crystal & space group & system & functional & remark & ω$_{max}$(Γ) [cm⁻¹] \\
\hline
Ba2ZrSnO6 & Fm-3m & - & PBEsol & without LO-TO splitting & 771 \\
CoCl$_{2}$ & - & sheet, both in-plane lattice constants changed by +3.6% & MACE-MPA-0 (machine-learned potential) & without LO-TO splitting & 219 \\